Ba4Se3 in R-3m, no. 166 was studied in r2SCAN+rVV10, where its calculated VBM–CBM gap equals 0.0 eV.